When solid Cr(C11H10)(CO)3 (C11H10 has SMILES C1=CC2CC1c1ccccc12) (molecular crystal, space group Pna21, 4 formula units per primitive cell) is calculated with rev-vdW-DF2 (remark: this method missed its lab check on differences between like compounds; melting and decomposition are ignored; this method overstates metal-organics' vapor pressures, on average over tenfold; this functional's sublimation energies depend on the pseudopotentials), the log10 vapour pressure (Pa) at 25 °C is -2.9, the log10 vapour pressure (Pa) at 75 °C is -0.2, the log10 vapour pressure (Pa) at 125 °C is 1.9, the log10 vapour pressure (Pa) at 175 °C is 3.5 and the sublimation point at 1 Torr is 405 K.
We ran rev-vdW-DF2 on solid Ga2(tmeda)(Me)6 (molecular solid, space group: P21/c, formula units per primitive cell: 2) (remark: this method missed its lab check on differences between like compounds; melting and decomposition are ignored; this method overstates metal-organics' vapor pressures, on average over tenfold; a very soft mode may overstate the entropy and pressure; this functional's sublimation energies depend on the pseudopotentials) and found that its log10 vapour pressure (Pa) at 50 °C is -0.6 and its log10 vapour pressure (Pa) at 100 °C is 1.9.
We ran r2SCAN+rVV10//rev-vdW-DF2 on solid Os2(C5HF6N2)2(CO)6 (C5HF6N2 has SMILES FC(F)(F)c1cc(C(F)(F)F)[n-]n1) (molecular solid, space group: P-421m, formula units per primitive cell: 2) (remark: the same calculation in rev-vdW-DF2 missed its lab check on differences between like compounds; melting and decomposition are ignored) and found that its log10 vapour pressure (Pa) at 75 °C is -3.7, its log10 vapour pressure (Pa) at 125 °C is -0.9 and its log10 vapour pressure (Pa) at 175 °C is 1.2.
We ran r2SCAN-D4//rev-vdW-DF2 on solid Cr(C13H15)2 (C13H15 has SMILES CC(C)(C)[c-]1ccc2ccccc21) (molecular crystal, space group P21/c, 2 formula units per primitive cell) (remark: the same calculation in rev-vdW-DF2 missed its lab check on differences between like compounds; melting and decomposition are ignored; this method overstates metal-organics' vapor pressures, on average over tenfold) and found that its log10 vapour pressure (Pa) at 25 °C is -4.5, its log10 vapour pressure (Pa) at 150 °C is 2.0, its log10 vapour pressure (Pa) at 200 °C is 3.6, its log10 vapour pressure (Pa) at 250 °C is 4.9 and its sublimation point at 1 Torr is 427 K.
We ran PBE0-D4//rev-vdW-DF2 on solid Ga(hfac)(Me)2 (molecular crystal, space group I41/a, 8 formula units per primitive cell, hypothetical packing copied from the In analogue, an ordered model of a disordered crystal) (remark: the same calculation in rev-vdW-DF2 missed its lab check on differences between like compounds; melting and decomposition are ignored; this method overstates metal-organics' vapor pressures, on average over tenfold) and found that its log10 vapour pressure (Pa) at -75 °C is 0.5, its log10 vapour pressure (Pa) at -25 °C is 3.8, its log10 vapour pressure (Pa) at 25 °C is 5.9 and its sublimation point at 1 Torr is 220 K.
When solid Zn(C8H14NO)2 (C8H14NO has SMILES CCCN=C(C)C=C(C)[O-]) (molecules packed in space group C2, Z(primitive) = 2) is calculated with rev-vdW-DF2 (remark: this method missed its lab check on differences between like compounds; melting and decomposition are ignored; this method overstates metal-organics' vapor pressures, on average over tenfold; this functional's sublimation energies depend on the pseudopotentials), the log10 vapour pressure (Pa) at 25 °C is -5.9, the log10 vapour pressure (Pa) at 125 °C is 0.3, the log10 vapour pressure (Pa) at 175 °C is 2.3, the log10 vapour pressure (Pa) at 225 °C is 4.0 and the sublimation point at 1 Torr is 442 K.
When solid C15H30N3S6Sb (SMILES CCN(CC)C(=S)[S][Sb]([S]C(=S)N(CC)CC)[S]C(=S)N(CC)CC) (molecular crystal, SG P21/c, 4 f.u./primitive cell, disordered structure treated as ordered) is calculated with r2SCAN-D4//rev-vdW-DF2 (remark: the same calculation in rev-vdW-DF2 missed its lab check on differences between like compounds; melting and decomposition are ignored; a very soft mode may overstate the entropy and pressure), the log10 vapour pressure (Pa) at 25 °C is -10.4, the log10 vapour pressure (Pa) at 275 °C is 3.4, the log10 vapour pressure (Pa) at 325 °C is 4.8, the log10 vapour pressure (Pa) at 375 °C is 5.9 and the sublimation point at 1 Torr is 507 K.